Simulation summary

Compound  Symmetry  System  Functional  Distance between the Mo-Mo neighbours that the load stretches most (at 0% tensile strain) [Å]  Distance between the Mo-Mo neighbours that the load stretches most (at 1% tensile strain) [Å]  Distance between the Mo-Mo neighbours that the load stretches most (at 2.5% tensile strain) [Å]  Distance between the Mo-Mo neighbours that the load stretches most (at 5% tensile strain) [Å]  Distance between the Mo-Mo neighbours that the load stretches most (at 7.5% tensile strain) [Å]  Distance between the Mo-Mo neighbours that the load stretches most (at 10% tensile strain) [Å]
molybdenum  Im3̄m  ordered alloy with gallium at a site fraction x = 1/16 on the molybdenum sublattice, Mo₁₅Ga cell in Pm-3m, no net charge, uniaxial-stress tension in [100], other stress components zero  r2SCAN meta-GGA  3.174  3.208  3.260  3.348  3.435  3.522